Simulation summary

Compound & Symmetry & System & Functional & Remark & Result \\
\hline
NbAs & I41md & free-standing 0.59 nm thick (001) film, 4 atomic layers, unlike faces with the top one Nb-terminated, with 8.3 H atoms/nm² adsorbed in an ordered layer on the top face & PBEsol on rescaled r2SCAN geometries & this method missed its lab check on elements' work functions & average work function of the top and bottom surfaces 5.13 eV \\
hydroxylated monoclinic ZrO2(-111), with 4.5 bridging OH per nm² & - & reaction [C4H9O]* + Ru(tmm)(CO)3 → [C4H9O]Ru(tmm)(CO)2* + CO (Ru(tmm)(CO)3 = tricarbonyl(trimethylenemethane)ruthenium) at a full inhibitor layer of butanal (bound by butanal + H* → C4H9O*; 3.0 per nm²), 1.33 nm² cell, gas at 10 Pa & transition-state theory on rev-vdW-DF2//r2SCAN+rVV10 & not checked against measurements; an unconfirmed saddle; with estimated vibrations & Arrhenius parameter Ea for the rate constant from the adsorbed state at 250 °C 2.16 eV; decadic logarithm of the rate coefficient in s⁻¹ for reaction out of the adsorbed state at 250 °C -7.6; log10 of the backward rate constant (s⁻¹) at 250 °C 12.8; base-10 logarithm of the reactive sticking coefficient, 250 °C -21.7 \\
free pair of neutral neon and manganese atoms & - & lowest electronic state found & scalar-relativistic r2SCAN & - & highest occupied molecular orbital (HOMO) energy at r = 0.4 Å -4.49 eV; highest occupied molecular orbital (HOMO) energy at r = 0.45 Å -4.67 eV; highest occupied molecular orbital (HOMO) energy at r = 0.5 Å -4.78 eV; highest occupied molecular orbital (HOMO) energy at r = 0.6 Å -4.82 eV; highest occupied molecular orbital (HOMO) energy at r = 0.7 Å -4.64 eV; highest occupied molecular orbital (HOMO) energy at r = 0.8 Å -4.26 eV \\
CHNH2 adspecies on the Si-terminated (011) surface of PtSi (cell axes b < a < c) & - & - & optB88-vdW//rev-vdW-DF2 & the same calculation in rev-vdW-DF2 missed its lab check & reaction energy to form it from the gases CH4, NH3 and H2 0.96 eV \\
Al(CH3)F2/Ru(0001) adsorption system & - & - & optB88-vdW//rev-vdW-DF2 & the same calculation in rev-vdW-DF2 missed its lab check on binding energies; some starts fell apart, so it may be short-lived & harmonic free energy of adsorption at 10 Pa and 200 °C -0.16 eV; harmonic free energy of adsorption at 10 Pa and 300 °C 0.10 eV; harmonic free energy of adsorption at 10 Pa and 400 °C 0.35 eV \\
body-centered cubic Nb & - & (110) top surface, current along [1-11], single crystal with fully diffuse surfaces & r2SCAN + a Boltzmann size-effect model & not checked against measurements; the phonons aren't converged & electrical resistivity at T = 295 K for a square cross-section interconnect line with 5 nm width 26.4 μΩ cm; electrical resistivity at T = 295 K for a square cross-section interconnect line with 10 nm width 22.9 μΩ cm; electrical resistivity at T = 295 K for a square cross-section interconnect line with 20 nm width 21.2 μΩ cm \\
reaction AlH2(acac)* → AlH(acac)* + H* on Ni(111) & - & acac: acetylacetonate & harmonic transition-state theory on rev-vdW-DF2 & this method missed its lab check on barriers & lg(k_rev/s⁻¹) at 300 °C, site-normalised, unit coverages 5.1; log10 of the reactive sticking coefficient at 300 °C 0.0 \\
GaCaN & P4/nmm & r2SCAN structure & HSE06 + Boltzmann transport with a constant mean free path & the same calculation in r2SCAN missed its lab check; so anisotropic that a polycrystal's value can lie far from the mean & ordinary Hall coefficient for B ∥ a and ωcτ ≪ 1 at 295 K (RH < 0 for electrons) -8.43 ×10⁻¹⁰ m³/C; low-field ordinary Hall coefficient RH at 295 K for B ∥ c -1.55 ×10⁻¹⁰ m³/C; ordinary ⟨RH⟩ (295 K, B → 0, orientation average) -6.14 ×10⁻¹⁰ m³/C \\
low-cristobalite SiO2(101) with 4.9 single silanol groups per square nanometre & - & reaction O-MoCl4* + BEt3 → O-MoEtCl3* + BEt2Cl (ligand swap with a co-reactant; following O-H* + MoCl5 → O-MoCl4* + HCl; the grafted Mo is bonded to one O of the surface), 1.63 nm² cell & rev-vdW-DF2//r2SCAN+rVV10 & not checked against measurements & activation energy with respect to the adsorbed reactant 0.64 eV; ETS − E(separated reactants) 0.28 eV; reverse barrier from the adsorbed products 0.48 eV; overall barrier height, largest energy difference between any state and a later, higher one, counting desorption 0.64 eV \\
amorphous Ta2O5 with 4.7×10¹⁴ OH/cm² & - & reaction C5H7O2* + H2O → Hacac + OH* at a full inhibitor layer of acetylacetone (enol) (bound by Hacac + OH* → C5H7O2* + H2O; 3.1 per nm²), 1.27 nm² cell, gas at 10 Pa & transition-state theory on rev-vdW-DF2//r2SCAN+rVV10 & r2SCAN+rVV10 missed its lab check on layers' densities and losses; one patch of a glass that a learned potential made; the loss may only thin the layer; the slab has a lower form; the top comes before the co-reactant splits; with estimated vibrations & log10 of the net rate per site in s⁻¹ at 150 °C, ignoring competing reactions -1.6; log10 of the net rate per site in s⁻¹ at 250 °C, ignoring competing reactions 0.1; log10 of the net rate per site in s⁻¹ at 350 °C, ignoring competing reactions 0.9; log10 of the net rate per site in s⁻¹ at 450 °C, ignoring competing reactions 1.1 \\
m-HfO2 & - & Br on the O site, on the O site with 3 Hf neighbours at a mean 2.08 Å, net spin 1 μB at charge 0 and 0 μB at charge -1 & r2SCAN & one charge would lose its carrier to a band; such values missed their lab check & Franck–Condon shift dFC in charge state 0, from the geometry of charge state -1 0.52 eV; electron–phonon coupling strength (Huang–Rhys factor) in charge state 0, from the geometry of charge state -1 12; effective vibrational quantum ħΩ at charge 0 along the generalized coordinate Q between charge states 0 and -1 28 meV; effective vibrational quantum ħΩ at charge -1 along the generalized coordinate Q between charge states 0 and -1 24 meV \\
amorphous In-Ga-Zn oxide (In:Ga:Zn = 5:1:6) & - & H atom (neighbours In at 1.85 Å (which has 5 O), In at 2.13 Å (5 O); nearest O at 2.71 and 2.74 Å) at an O vacancy holding one H (charge +1; as H on metal; the missing O was bonded to 3 In; nearest metals In at 2.1 Å, In at 2.3 Å, In at 2.6 Å, In at 2.9 Å and In at 3.3 Å) & LAK on r2SCAN geometries & such values missed their lab check, which had only other elements; a learned potential made the glass & NQCC C_Q for ²H 0.055 MHz; EFG asymmetry parameter η 0.10 \\
amorphous fluorinated silicon oxide (SiOF) with 7 at.% fluorine (simulation cell Si36F8O68) & - & reaction Si-F + NH3 → Si-NH2 + HF of one molecule with one Si-F bond, at one 1.58 Å bond picked as typical, with the attacked Si bonded to F at 1.58, O at 1.60, O at 1.62 and O at 1.62 Å, and the leaving F to 1 Si & transition-state theory on r2SCAN+rVV10 & not checked against measurements; the glass is a bond-switching model; no tunnelling or back reaction & decadic logarithm of the kinetic prefactor in s⁻¹ with the zero-point vibrational term at 25 °C 11.4; lg k at 400 °C (rate constant k in s⁻¹, reactant molecule already beside the bond) 1.0; lg r at 400 °C (reaction frequency r per bond in s⁻¹, gas uptake equilibrated at 1 bar) -1.6; decadic logarithm of the kinetic prefactor in s⁻¹ with the zero-point vibrational term at 400 °C 10.8; lg k at 900 °C (rate constant k in s⁻¹, reactant molecule already beside the bond) 4.9; lg r at 900 °C (reaction frequency r per bond in s⁻¹, gas uptake equilibrated at 1 bar) 1.4 \\
1 ML pseudomorphic Cu/W(110) & - & - & RPBE & the added element's arrangement is assumed & E_vac − EF 4.23 eV \\
InGaZnO4 (amorphous, quench rate = 3 K/ps) & - & O atom (neighbours Zn at 2.05 Å (which has 5 O), In at 2.10 Å (5 O), Zn at 2.14 Å (6 O), In at 2.45 Å (5 O); 2.91 Å from the defect) at an O vacancy (charge +1; the missing O was bonded to 3 In; nearest metals In at 1.8 Å, In at 2.3 Å, In at 2.4 Å, Ga at 2.9 Å and Ga at 3.5 Å) & r2SCAN & a learned potential made the glass; it may ionize in a larger cell; this form is never the stable one in HSE06 & site-projected s spin magnetisation (PAW sphere) 0.010 electrons; l = 1 projected spin population in the atom's PAW augmentation sphere 0.072 electrons \\
single Ni atom on freestanding graphene with a four-atom vacancy (one C atom and its three neighbours missing) & - & - & r2SCAN+rVV10 & this method missed its lab check & Eb at the lowest-energy site, relative to the free atom (positive = bound) 4.48 eV; energy of the Ni atom at its global minimum site, bulk Ni as reference 0.37 eV; energy at the most stable site relative to an adatom on the pristine sheet -3.29 eV \\
gas-phase reaction SiI4 + H2S → SiI3(SH) + HI & - & - & CCSD(T)//PBE0-D3(BJ) & not checked against measurements; the barrier from the reactants' complex may be much higher & one-step enthalpic barrier at 298 K, measured from the isolated reactants 140.3 kJ/mol \\
gas-phase dissociation ZnMe(vinyl)⁺ → Zn(vinyl) + CH3⁺ & - & - & ωB97M-V//ωB97X-D3(BJ) & not checked against measurements & fragmentation energy at 0 K 4.01 eV \\
gaseous SiMe(SiH3) & - & name: methyl(silyl)silicon & ωB97M-V without VV10//ωB97X-D3(BJ) & not checked against measurements & static isotropic electronic polarizability α_iso 12.0 Å³ \\
bare NiSi(010), in the setting Pnma, whose b is the shortest axis versus amorphous SiO2 with 4.1 OH per nm² & - & initial uptake of MoCl5 after the inhibitor aniline (100 Pa; a full layer wherever it stays), precursor at 10 Pa & transition-state theory on optB88-vdW//r2SCAN+rVV10 (no better than guessing on published processes) & r2SCAN+rVV10 missed its lab check on sticking probabilities; first steps on ideal surfaces, not a film's selectivity; one patch of a glass that a learned potential made; the slab has a lower form; this approach missed its lab check on selectivity; uptake on NiSi(010) is rough; uptake on SiO2 may be too low & log10 of the uptake rate on NiSi(010) over that on SiO2 at 250 °C 0.0 \\
dimer-reconstructed Si(100)-(2×1) surface with each dimer atom capped by one H & - & etch step H2O2(g) → H2O (near the surface, with no covalent bond to it) + O (on its neighbour Si and a further Si), with the surface's Si-Si parted (the first reaction of H2O2 near the Si-Si back bond of (*Si)2(*SiH)SiH), 1.18 nm² cell & RPBE//r2SCAN+rVV10 & not checked against measurements & adsorption energy of the unreacted molecule (negative = exothermic) 0.14 eV; ΔE_rxn (separated reactants → product) -3.98 eV \\
the reaction Co(acac)2(g) + Si2H6(g) → CoSi2(s) + CH3CHCHC(CH3)O(g) + CH3CCH(g) + HCHO(g) + CO(g) + 2 H2(g) + H2O(g) & - & acac: acetylacetonate & optB88-vdW//rev-vdW-DF2 & this method missed its lab check, putting depositions too far uphill & electronic energy change of the reaction, ΔE 2.41 eV; Gibbs free energy change at 200 °C for gaseous reactants and products each at 1 bar -1.34 eV; Gibbs free energy change at 300 °C for gaseous reactants and products each at 1 bar -2.07 eV; Gibbs free energy change at 400 °C for gaseous reactants and products each at 1 bar -2.79 eV \\
bare TiN(100) & - & reaction SiH3(nBu) → C4H11Si* + H* (by C-H scission, with the H going to the surface's N; SiH3(nBu) = butylsilane), 1.16 nm² cell & r2SCAN+rVV10 & this method missed its lab check on barriers & energy barrier with respect to the adsorbed state 1.53 eV; energy of the transition state with respect to the separated reactants 0.27 eV \\
gas-phase reaction TeMeF → TeMe + F & - & - & PBE0-D3(BJ) & spin-orbit coupling is treated only roughly & bond dissociation energy at 298 K (as an enthalpy) 338.9 kJ/mol; molar reaction entropy Δ_rS_m at 298 K and 1 bar 118 J/(mol K) \\